DFT results

rhombohedral SrHfP$_2$ (R$\bar{3}$m, rhombohedral) (at p = 0.5 GPa) was studied in LAK, where its average DOS within approximately ±0.2 eV of the Fermi level equals 0.079 states/eV per atom.